Computed values

In4 Li1 Y5 (space group P4/mmm) / SCAN / average DOS within approximately ±0.2 eV of the Fermi level: 0.678 states/eV per atom
N4 Zr5 (space group R-3m), at 15 GPa / WC / average DOS within approximately ±0.2 eV of the Fermi level: 0.442 states/eV per atom
Ag2 Si2 Sr1 (space group I4/mmm), (001) in-plane biaxial strain of +2% / optB88-vdW / average DOS within approximately ±0.2 eV of the Fermi level: 0.322 states/eV per atom / E(ε) − E(0): 5.094 meV/atom / average in-plane stress (σ<sub>xx</sub> + σ<sub>yy</sub>)/2 (tensile > 0): 1.959 GPa
Al1 Co3 Ti2 (space group P4/mmm) / LDA / average DOS within approximately ±0.2 eV of the Fermi level: 1.083 states/eV per atom / spin polarization near E<sub>F</sub>: 8.55 % / highest spin magnetic moment among all atomic sites: 0.560 μ_B